We ran B2GP-PLYP-D3(BJ)//ωB97X-D3(BJ) on the gas-phase dissociative ionization e⁻ + Pt(CO)2(CNMe) → Pt(CO)(CNMe)⁺ + CO + 2 e⁻ (CNMe: methyl isocyanide) (remark: not checked against measurements) and found that its E_th (thermochemical, 0 K) is 8.97 eV.
We ran ωB97M-V//ωB97X-D3(BJ) on the gas-phase EI fragmentation pathway Fe(CO)4(OH2) + e⁻ → [Fe(CO)3(OH2)]⁺ + CO + 2e⁻ (remark: not checked against measurements; far from the other functionals; the double hybrid and the other functionals disagree; a ground state's spin is unsure) and found that its E_th (thermochemical, 0 K) is 6.93 eV.
When the gas-phase dissociative ionization e⁻ + GeMe3(tBu) → GeMe2(tBu)⁺ + CH3 + 2 e⁻ is calculated with PBE0-D3(BJ)//ωB97X-D3(BJ) (remark: not checked against measurements), the E_th (thermochemical, 0 K) is 9.43 eV.
When dissociative electron ionisation of an isolated TiCl(OH)3 molecule into Ti(OH)3⁺, atomic chlorine and 2 outgoing electrons is calculated with PBE0-D3(BJ)//ωB97X-D3(BJ) (remark: not checked against measurements), the E_th (thermochemical, 0 K) is 11.53 eV.
When the process e⁻ + InH3(CO) → InH3⁻ + CO (DEA, gas phase) is calculated with ωB97M-V//ωB97X-D3(BJ) (remark: not checked against measurements), the E_th (thermochemical, 0 K) is -0.29 eV.
When dissociative electron attachment to gas-phase GeCl3(NH2) forming NH2⁻ and GeCl3 is calculated with ωB97M-V//ωB97X-D3(BJ) (remark: not checked against measurements), the E_th (thermochemical, 0 K) is 2.87 eV.
We ran r2SCAN-D4//ωB97X-D3(BJ) on the gas-phase dissociative ionization e⁻ + ZrCpF3 → ZrCpF2 + F⁺ + 2 e⁻ (remark: not checked against measurements) and found that its E_th (thermochemical, 0 K) is 23.98 eV.
We ran PBE0-D3(BJ)//ωB97X-D3(BJ) on the gas-phase ion-pair formation e⁻ + Rh(CO)(PMe3) → Rh(CO)⁻ + PMe3⁺ + e⁻ (remark: not checked against measurements) and found that its E_th (thermochemical, 0 K) is 8.27 eV.
When the gas-phase dissociative ionization e⁻ + Be(OH)2 → Be(OH) + OH⁺ + 2 e⁻ is calculated with PBE0-D3(BJ)//ωB97X-D3(BJ) (remark: not checked against measurements), the E_th (thermochemical, 0 K) is 18.62 eV.
When the gas-phase dissociative ionization e⁻ + ZnCl2(SMe2) → ZnCl(SMe2)⁺ + Cl + 2 e⁻ is calculated with B2GP-PLYP-D3(BJ)//ωB97X-D3(BJ) (remark: not checked against measurements), the E_th (thermochemical, 0 K) is 10.48 eV.
When the gas-phase dissociative electron attachment e⁻ + NiH2 → NiH⁻ + H is calculated with B2GP-PLYP-D3(BJ)//ωB97X-D3(BJ) (remark: not checked against measurements; a ground state's spin is unsure), the E_th (thermochemical, 0 K) is 1.82 eV.
When dissociative electron attachment to gas-phase SiHF3 yielding SiHF2⁻ + F is calculated with r2SCAN-D4//ωB97X-D3(BJ) (remark: not checked against measurements), the E_th (thermochemical, 0 K) is 5.31 eV.
We ran ωB97M-V//ωB97X-D3(BJ) on the gas-phase dissociative ionization e⁻ + AlMeBr → AlBr + CH3⁺ + 2 e⁻ (remark: not checked against measurements) and found that its E_th (thermochemical, 0 K) is 11.08 eV.
When the gas-phase ion-pair formation e⁻ + AlMe(NHtBu) → Al(NHtBu)⁺ + CH3⁻ + e⁻ is calculated with CCSD(T)//ωB97X-D3(BJ) (remark: not checked against measurements), the E_th (thermochemical, 0 K) is 9.47 eV.
We ran CCSD(T)//ωB97X-D3(BJ) on the gas-phase dissociative electron attachment e⁻ + SnMe → Sn + CH3⁻ (remark: not checked against measurements; an atom's spin-orbit lowering may be too small) and found that its E_th (thermochemical, 0 K) is 2.16 eV.
When the gas-phase dissociative electron attachment e⁻ + MeCH=NH → CH3CHN⁻ + H (parent molecule: ethanimine) is calculated with CCSD(T)//ωB97X-D3(BJ) (remark: not checked against measurements), the E_th (thermochemical, 0 K) is 3.16 eV.
When the gas-phase dissociative ionization e⁻ + Se(NH2)(OiPr) → Se(OiPr) + NH2⁺ + 2 e⁻ is calculated with ωB97M-V//ωB97X-D3(BJ) (remark: not checked against measurements), the E_th (thermochemical, 0 K) is 13.65 eV.
When the gas-phase dissociative ionization e⁻ + MoO2Cl2(OMe2) → MoO2Cl2 + Me2O⁺ + 2 e⁻ is calculated with B2GP-PLYP-D3(BJ)//ωB97X-D3(BJ) (remark: not checked against measurements), the E_th (thermochemical, 0 K) is 10.36 eV.
When dissociative ionization of gaseous NbH5 by electron impact to give rearranged NbH4⁺, neutral H and 2 outgoing electrons is calculated with PBE0-D3(BJ)//ωB97X-D3(BJ) (remark: not checked against measurements), the E_th (thermochemical, 0 K) is 9.88 eV.
When the electron-induced loss of a singly charged chlorine cation from gas-phase C2H3Cl leaving neutral C2H3 and 2 free electrons (parent molecule: chloroethylene) is calculated with PBE0-D3(BJ)//ωB97X-D3(BJ), the E_th (thermochemical, 0 K) is 17.01 eV.
We ran CCSD(T)//ωB97X-D3(BJ) on dissociative electron ionisation of an isolated AsH2Br molecule into AsHBr⁺, atomic hydrogen and 2 outgoing electrons (remark: not checked against measurements) and found that its E_th (thermochemical, 0 K) is 11.66 eV.
We ran ωB97M-V//ωB97X-D3(BJ) on the CO⁺ + GeH2 + 2e⁻ fragmentation channel of gas-phase GeH2(CO) under electron impact (remark: not checked against measurements) and found that its E_th (thermochemical, 0 K) is 14.83 eV.
When the gas-phase dissociative ionization e⁻ + Mo(CO)(NO) → Mo(CO) + NO⁺ + 2 e⁻ is calculated with B2GP-PLYP-D3(BJ)//ωB97X-D3(BJ) (remark: not checked against measurements; a ground state's spin is unsure; spin-contaminated), the E_th (thermochemical, 0 K) is 12.18 eV.
We ran ωB97M-V//ωB97X-D3(BJ) on the gas-phase dissociative electron attachment e⁻ + CuCl(NCMe) → Cu(NCMe) + Cl⁻ (NCMe: acetonitrile) (remark: not checked against measurements) and found that its E_th (thermochemical, 0 K) is 1.53 eV.
We ran r2SCAN-D4//ωB97X-D3(BJ) on dissociative electron ionisation of an isolated GaBr2 molecule into GaBr⁺, atomic bromine and 2 outgoing electrons (remark: not checked against measurements) and found that its E_th (thermochemical, 0 K) is 11.34 eV.
When the process e⁻ + InH2(OH2) → InH2⁻ + H2O (DEA, gas phase) is calculated with CCSD(T)//ωB97X-D3(BJ) (remark: not checked against measurements), the E_th (thermochemical, 0 K) is -1.07 eV.
We ran PBE0-D3(BJ)//ωB97X-D3(BJ) on the polar dissociation of an isolated RuH2(CO)2 molecule to RuH2(CO)⁻ and CO⁺ by electron impact (remark: not checked against measurements) and found that its E_th (thermochemical, 0 K) is 14.77 eV.
When the gas-phase dissociative ionization e⁻ + IrCp(CO)(py) → IrCp(CO)⁺ + pyridine + 2 e⁻ (py: pyridine) is calculated with ωB97M-V//ωB97X-D3(BJ) (remark: not checked against measurements), the E_th (thermochemical, 0 K) is 8.66 eV.
When the electron-induced loss of a singly charged iodine cation from gas-phase TaOI leaving neutral TaO and 2 free electrons is calculated with ωB97M-V//ωB97X-D3(BJ) (remark: not checked against measurements; includes a large, rough spin-orbit shift; a ground state's spin is unsure), the E_th (thermochemical, 0 K) is 13.06 eV.
When dissociative electron attachment to gas-phase CHF2I yielding CHFI⁻ + F is calculated with CCSD(T)//ωB97X-D3(BJ) (remark: not checked against measurements), the E_th (thermochemical, 0 K) is 3.36 eV.
When the gas-phase ion-pair formation e⁻ + PH(NMe2) → PH⁻ + NMe2⁺ + e⁻ is calculated with CCSD(T)//ωB97X-D3(BJ) (remark: not checked against measurements; a ground state's spin is unsure; the ion is taken intact, though it has a lower isomer), the E_th (thermochemical, 0 K) is 10.88 eV.
When Mo⁺ production in the gas phase through e⁻ + MoH → Mo⁺ + H + 2e⁻ is calculated with r2SCAN-D4//ωB97X-D3(BJ) (remark: not checked against measurements), the E_th (thermochemical, 0 K) is 9.78 eV.